Calculated properties

- amorphous indium gallium zinc oxide with an atomic ratio of In:Ga:Zn = 2:1:3, O atom (bonded to 1 In, 1 Ga and 2 Zn; 3.45 Å from the defect) at two interstitial H from a split H2 (charge 0; as one H on metal and a hydroxyl; the metals nearest to either H are Zn at 1.7 Å, Zn at 1.8 Å, Zn at 2.2 Å, In at 2.6 Å and In at 2.8 Å): HSE06 on r2SCAN geometries (remark: such values missed their lab check; a learned potential made the glass) nuclear quadrupole coupling constant C_Q of ¹⁷O -2.13 MHz
- wurtzite AlN co-doped with Mg (25% of cation sites) and Ge (25% of cation sites), stress-free, one quasi-random Al24Mg12Ge12N48 cell, uniform polarization reversal through the layered hexagonal structure: r2SCAN+rVV10 (remark: not checked against measurements) switching barrier Eb 265.3 meV per formula unit, end-point energy difference of the switching path (final minus initial) at fixed dopant arrangement 13.2 meV per formula unit, spontaneous polarisation along c, taken as half the switched charge 130.6 μC/cm²
- Si(111) with each topmost Si atom capped by a single OH group, band of the skeletal bend at Mo bonded to Cl and three O (mixed with the torsion of OH bonded to Si; 2 modes per cell) at the reacting site after the step O-H* + MoO2Cl2 → O-MoO2Cl* + HCl, 1.2 nm² cell: r2SCAN+rVV10 (remark: an idealized termination; the product may have lower forms) min. harmonic freq. in the band 326 cm⁻¹, maximum harmonic wavenumber among the band's modes 346 cm⁻¹
- gas-phase reaction Sc(Me-amd)3 → Sc(Me-amd)2 + Me-amd, Me-amd: N,N'-dimethylacetamidinate: a collision-limit estimate on r2SCAN-D4//PBE0-D3(BJ) with Lindemann falloff (remark: not checked against measurements) decadic logarithm of the maximum rate coefficient in s⁻¹ at 300 °C in 100 Pa of N₂ -18.9
- thermal ALD of Mo on Mo(111) using MoOCl₄ and HCOOH, doses: 10 Pa for 2 s then 100 Pa for 10 s, with 5 s purges: a mean-field microkinetic model on rev-vdW-DF2 (worse than guessing on published processes) (remark: this model missed its lab check; a real surface may go on oxidising; saturation is unsure, as dense layers rebuild the surface; no growth of Mo, with solid MoCl2 favoured; that may be false, as this functional puts deposition too far uphill) net Mo deposition per ALD cycle at 100 °C 0.00 atoms/nm², net Mo deposition per ALD cycle at 200 °C 0.00 atoms/nm²
- single Co adatom on Cu(111) with Ir in a quarter of its top layer: PBEsol (remark: not checked against measurements; the added element's arrangement is assumed) adatom migration barrier for hopping in the most favourable direction 0.692 eV
- outward diffusion of hydrogen at the Mo/Si-terminated tetragonal MoSi₂(110) surface, 1.9 H atoms/nm², from its most stable site 2.15 to 4.3 Å deep to that up to 2.15 Å deep: BEEF-vdW on rescaled rev-vdW-DF2 geometries (remark: not checked against measurements) overall ΔE‡ (no ZPE correction) 0.45 eV
- single Nb atom on freestanding 1T-HfS₂ monolayer with one S vacancy in the top S layer: HSE06+rVV10 on r2SCAN+rVV10 geometries (remark: not checked against measurements) energy barrier for penetration through the sheet from above, measured from the landing site 2.35 eV, out-of-plane diffusion barrier across the sheet from the bottom side, from the landing site 2.79 eV
- β-Si₃N₄(0001) surface with 6.0 NH₂ groups and 6.0 NH groups per nm², etch step (*N)2(*NH)Si(OH) + H2O(g) + NH3(g) → (*N)(*NH)Si(OH)2 + *NH + NH3(g) (H2O breaking the Si-N back bond (to *N), with NH3 as the proton's relay), 1.50 nm² cell: HSE06-D3(BJ)//r2SCAN+rVV10 theoretical E_gap (thin slab, incl. surface states, before reaction) 4.39 eV, E_HOMO (slab, before reaction, vs. vacuum) -5.08 eV, lowest unoccupied orbital energy of the initial slab on the absolute vacuum scale -0.69 eV, theoretical thin-slab band gap including surface states after the reaction step and removal of any gaseous product 4.12 eV, position of the slab's highest occupied electronic level after the step and loss of any gaseous product (vacuum level set to zero) -4.86 eV, E_LUMO − E_vac of the slab (after the step, any gaseous product desorbed) -0.74 eV
- La,Nb-codoped polar orthorhombic ZrO₂ (Pca2₁) with 6.25% La and 6.25% Nb on the cation sites, (001) film at 0% biaxial strain, one quasi-random Zr28La2Nb2O64 cell, uniform polarization reversal with the polar and spacer layers swapping roles: PBEsol (remark: the same calculation in r2SCAN+rVV10 missed its lab check; real films switch at far lower fields) intrinsic coercive field from the maximum slope of the switching path, forward 6.2 MV/cm, intrinsic coercive field for backward switching, from the steepest slope of the energy path 6.8 MV/cm
- amorphous indium gallium zinc oxide with an atomic ratio of In:Ga:Zn = 2:1:2, Ga atom (bonded to 4 O at 1.81 to 1.88 Å), defect-free, quenched sample 5: LAK on r2SCAN geometries (remark: such values missed their lab check; a learned potential made the glass) gallium-71 quadrupolar coupling C_Q -14.8 MHz
- 6-cation-layer unsupported (101) slab of anatase TiO₂ (space group I41/amd), 2×1 cell, bare, doped with 1 N for O and 1 F for O per 39 Å² cell, dopants in the middle layers: one-shot HSE06 on r2SCAN+rVV10 orbitals and geometries (remark: not checked against measurements; the k-mesh can miss a band edge) energy from the valence band maximum to the vacuum level (average of both surfaces) 7.96 eV
- HfC [Fm3̄m, No. 225], Mn interstitial (Mnᵢ): RPBE on r2SCAN geometries (remark: not checked against measurements) solution energy of Mn relative to bulk Mn 6.26 eV
- the second transition state in the aqueous cleavage of the Si-Ge bond of SiH(GeH3)(OH)-GeH3 (a cluster model of SiGe) by water (helped by H3PO4), 3 further explicit waters, etchant at 1 mol/L, direct path with no adduct; at this point: 2 H transfers: ωB97M-V/SMD//B3LYP-D4 IAO atomic charge at the Si centre 1.23 e, intrinsic atomic orbital (IAO) charge of the departing germanium -0.12 e
- otherwise H-covered cubic SiC(001)-2×1 (3C polytype), reaction SiH3CH3(g) → SiH2CH3* + H* (dissociative adsorption) at the two atoms of one dimer (bare Si and bare Si), 1.52 nm² cell: rev-vdW-DF2//r2SCAN+rVV10 (remark: r2SCAN+rVV10 missed its lab check on barriers) activation barrier from the adsorbed state 0.20 eV, ETS − E(separated reactants) -0.41 eV, reverse activation energy 2.43 eV
- GaAs, Si at the Ga position neighboring S at the As position (Si_Ga–S_As), charge 0, atom: Ga with 1 S at 2.35 Å and 3 As at 2.43 to 2.45 Å, 2.3 Å from the defect: r2SCAN ΔSCF (remark: such values missed their lab check, which had only other elements; one k-point can split like atoms by about 0.3 eV) ΔEB(Ga 2p) relative to the perfect crystal 0.23 eV, initial-state Ga 2p binding-energy shift with respect to the pristine crystal 0.17 eV, final-state term of the Ga 2p CLS (referenced to the defect-free bulk) 0.06 eV
- β-phase Ga₂O₃ (C2/m) at a doping level of 3.2×10²¹ cm⁻³ (P substituting for 8.33% of the Ga atoms), periodic array of neutral dopants, site beside 4 O, at the undoped r2SCAN lattice, site symmetry m, no spin-orbit coupling: HSE06 on r2SCAN geometries (remark: not checked against measurements; another form is close in energy, and other methods may prefer it) theoretical Ē(P p, gap) − EV 2.14 eV, theoretical bottom of the P p in-gap level, above E_VBM 1.81 eV, theoretical upper edge of the P p gap level relative to the VBM 2.27 eV, occupation of the P p level between the VBM and CBM 100 %, projected weight on P of the P p-orbital gap state 33 %
- orthorhombic (Pca2_1) Hf₀.₅Zr₀.₅O₂(111) ferroelectric capacitor with Ru(0001) electrodes at zero bias, 6 cation planes thick, ordered alloy, hcp Ru strained to fit the film, single domain, polarization counted from cubic fluorite, with Ga in place of all the outermost cations and 1/2 O removed for each outermost cation at its top interface: PBEsol on r2SCAN+rVV10 geometries (remark: not checked against measurements; an interface reacted; such voltages were far off in lab checks, mostly with the wrong sign) built-in potential difference at zero D field (electron SBH, top minus bottom) 0.42 V
- dimerized (100) face of Si₀.₅Ge₀.₅, each dimer carrying OH on its silicon atom and H on its germanium atom, with the OH groups zigzagging from side to side along the row, N atom (in C6H18N3Ti; bonded to 2 C and Ti; one of 3 alike) of the adsorbed product of the step O-H* + Ti(NMe2)4 → O-Ti(NMe2)3* + HNMe2, coverage 0.82 per nm²: HSE06 ΔSCF on r2SCAN+rVV10 geometries (remark: its lab check passed, but had no case like this; one random arrangement of the alloy; the product may have lower forms) N 1s binding energy (referenced to the vacuum level of the adsorbate-free surface, calibrated to one measured line) 402.42 eV
- hydroxylated wurtzite ZnO(0001) (5.6 bridging OH/nm²), C atom (bonded to 3 H and C; C-C 1.53 Å) of intact adsorbed acetylacetone (enol), coverage 0.92 per nm²: r2SCAN ΔSCF on r2SCAN+rVV10 geometries (remark: the slab has an unscreened polarization field; the slab's own field lowers the top's lines by roughly 0.2 eV against the substrate's; at best metastable, as a reacted form is lower; a bond of the surface opens) C 1s binding energy (referenced to the vacuum level of the adsorbate-free surface, calibrated to one measured line) 288.08 eV
- hydroxylated α-Al₂O₃(0001) substrate with 5.1 × 10¹⁴ terminal and 5.1 × 10¹⁴ bridging OH groups per cm², Hf atom (bonded to 4 Cl, and to 2 O of the surface) of intact adsorbed HfCl4, coverage 0.73 per nm²: r2SCAN+rVV10 (remark: a bond of the surface opens) smallest bond length d(Hf–Cl) 2.36 Å, longest Hf–Cl bond length 2.45 Å, interatomic distance of the Hf-O bond (adsorbate to substrate) 2.29 Å, Δz above the uppermost heavy atom of the adsorbate-free surface 1.2 Å
- the gas-phase dissociative ionization e⁻ + TiCl4(py) → TiCl4 + pyridine⁺ + 2 e⁻, py: pyridine: B2GP-PLYP-D3(BJ)//ωB97X-D3(BJ) (remark: not checked against measurements) 0 K thermochemical threshold energy 9.86 eV
- amorphous In-Ga-Zn oxide (In:Ga:Zn = 1:1:4), Ga atom (bonded to 4 O; 3.78 Å from the defect) at an O vacancy holding one H (charge +1; as H on metal; the missing O was bonded to 1 In and 2 Zn; nearest metals Zn at 1.7 Å, Zn at 1.7 Å, Zn at 2.8 Å, In at 3.0 Å and In at 3.3 Å): HSE06 on r2SCAN geometries (remark: such values missed their lab check; a learned potential made the glass; includes a lasting rearrangement of the glass) gallium-71 quadrupolar coupling C_Q 17.5 MHz
- free-standing (100) slab of tetragonal (P42/nmc) Hf₀.₅Zr₀.₅O₂ with 8 cation layers, indexed on a 3.6 × 3.6 × 5.2 Å cell, Hf and Zr in alternate planes, with 1 × (O added as a peroxide) on each face per 37 Å² cell: one-shot HSE06 on r2SCAN+rVV10 orbitals and geometries (remark: not checked against measurements; the bare film is only metastable; it may have no barrier to the lower form; only metastable) energy of the peroxide-bearing film minus that of the bare film and the O₂ consumed, per added O 0.223 eV, change in ionization potential relative to the bare film (from the bulk VBM, averaged over both surfaces) -0.22 eV